Crystal	Theory	Remark	Defect formation energy [eV]
isolated Si impurity in polar HfO$_2$ at Δμ(O) = −2 eV	r2SCAN (Freysoldt)	Fermi level 2 eV below the conduction edge	2.20
threefold oxygen vacancy next to the dopant in Sc-doped ZrO$_2$ at Δμ(O) = −4 eV	HSE06	Fermi level 2 eV below the conduction edge	1.25